Calculated properties

PBEsol run on Ga2Al2SbAs3 (Amm2), neutral As vacancy (site 2 of 2), 48-atom cell finished: average nearest-neighbor outward relaxation at the defect site = -0.361 angstrom, displacement d_max of the most displaced host atom = 0.616 angstrom
PBE+D3(BJ) run on AlBNP (P3m1), B_P⁰, 36-atom cell finished: average nearest-neighbor outward relaxation at the defect site = -0.129 angstrom, displacement d_max of the most displaced host atom = 0.129 angstrom
PBEsol run on CuGaI₄ (I4̄), V_Cu⁰, 30-atom cell finished: average nearest-neighbor outward relaxation at the defect site = -0.036 angstrom, displacement d_max of the most displaced host atom = 0.087 angstrom
PBEsol run on CoNi3Si8 (Pmmm), neutral Si vacancy (next to 4 Ni), 24-atom cell finished: average nearest-neighbor outward relaxation at the defect site = 0.011 angstrom, displacement d_max of the most displaced host atom = 0.042 angstrom
PBE run on zincblende gallium(III) antimonide (F4̄3m), V_Ga⁰, 32-atom cell finished: average nearest-neighbor outward relaxation at the defect site = -0.366 angstrom, displacement d_max of the most displaced host atom = 0.366 angstrom
PBE run on GaInAsSb (P3m1), V_Ga⁰ (next to 4 As), 36-atom cell finished: average nearest-neighbor outward relaxation at the defect site = -0.071 angstrom, displacement d_max of the most displaced host atom = 0.471 angstrom
r2SCAN run on Ta₂Nb₄AsP₅ (Cm), V_Nb⁰ (site 2 of 4), 36-atom cell finished: average nearest-neighbor outward relaxation at the defect site = -0.010 angstrom, displacement d_max of the most displaced host atom = 0.072 angstrom
LDA run on MgSc₄CdAl₂ (R3̄m), Sc_Al⁰, 32-atom cell finished: average nearest-neighbor outward relaxation at the defect site = -0.006 angstrom, displacement d_max of the most displaced host atom = 0.134 angstrom
PBE run on In5P2As3 (Imm2), neutral In vacancy (next to 4 As), 30-atom cell finished: average nearest-neighbor outward relaxation at the defect site = -0.360 angstrom, displacement d_max of the most displaced host atom = 0.396 angstrom
PBEsol run on HfZr₂TiO₈ (I4̄), Ti_Zr⁰ (8-fold site), 24-atom cell finished: average nearest-neighbor outward relaxation at the defect site = -0.065 angstrom, displacement d_max of the most displaced host atom = 0.093 angstrom
PBEsol run on magnesium germanium nitride (P3m1), Ge_Mg⁰, 36-atom cell finished: average nearest-neighbor outward relaxation at the defect site = -0.136 angstrom, displacement d_max of the most displaced host atom = 0.170 angstrom
PBEsol run on MoSiC₂ (P6₃mc), V_C⁰ (next to 3 Mo and 1 Si), 32-atom cell finished: average nearest-neighbor outward relaxation at the defect site = -0.008 angstrom, displacement d_max of the most displaced host atom = 0.436 angstrom
PBE run on Pb₃ZrTi₂O₉ (P4mm), V_O⁰ (site 6 of 6), 30-atom cell finished: average nearest-neighbor outward relaxation at the defect site = 0.115 angstrom, displacement d_max of the most displaced host atom = 0.271 angstrom
r2SCAN+D3(BJ) run on TaMoSe₄ (P6̄m2), V_Se⁰ (next to 3 Ta), 24-atom cell finished: average nearest-neighbor outward relaxation at the defect site = -0.121 angstrom, displacement d_max of the most displaced host atom = 0.155 angstrom
PBEsol run on Ti2AlN (Cmcm), neutral Al vacancy, under -0.5% of biaxial strain in the (10-10) plane (on the ordered crystal's own axes), 32-atom cell finished: average nearest-neighbor outward relaxation at the defect site = -0.011 angstrom, displacement d_max of the most displaced host atom = 0.050 angstrom
PBE run on zirconium mononitride (I4/mmm), V_Zr⁰, under +3% of biaxial strain in the (001) plane, 32-atom cell finished: average nearest-neighbor outward relaxation at the defect site = 0.089 angstrom, displacement d_max of the most displaced host atom = 0.116 angstrom